Within r²SCAN, Ti8C4N3 (C2/m, no. 12) is found to have a density of 5.01 g/cm³, an energy above competing phases of 30 meV/atom, a cohesive energy of 6.87 eV/atom and a states at Fermi level of 0.29 per eV per atom.
Within r²SCAN, ZnSe2 (P-421m, no. 113) is found to have a density of 4.81 g/cm³, an energy above competing phases of 97 meV/atom and a cohesive energy of 2.65 eV/atom.
orthorhombic NdCrO3(121) was studied in r²SCAN+U, where its surface energy equals 1.6 J/m2.
Within RPBE, Pd5Se(21-1) (C2/m, no. 12) (slab: large) is found to have an adsorption energy of S by RPBE of -1.06 eV.
Zr3Nb2Ge3 (P63/mcm, no. 193) was studied in r²SCAN, where its net moment equals 0.0 μB/atom.
Within r²SCAN+rVV10, Cd11Zn4HfTe16 (I-42m, no. 121) is found to have a bulk modulus of 44 GPa.
Within r²SCAN, TiSn2O4 (P42/mbc, no. 135) is found to have a density of 5.38 g/cm³, an energy above competing phases of 23 meV/atom and a cohesive energy of 5.43 eV/atom.
AgCdInS3 (Cm) was studied in r²SCAN+rVV10, where its calculated band gap equals 0.6 eV.